Task: estimate the RPBE ΔSCF on r2SCAN+rVV10 geometries result for a surface Ta atom (bonded to 5 N, and to N of the adsorbate; 0.1 Å below the adsorbate-free surface's top heavy atom) beside intact adsorbed N2O on bare cubic TaN(100), distorted (coverage 0.65 per nm²) (remark: its lab check passed, but had no case like this; the thin slab distorts; the surface is metastable, as it has a lower form; the slab is probably too thin, so it may be 0.4 eV off; its calibration, in a metal, may not carry over; at best metastable, as a reacted form is lower).
Answer: Ta 4f7/2 BE (vs. EF, one-point calibration to experiment) 24.12 eV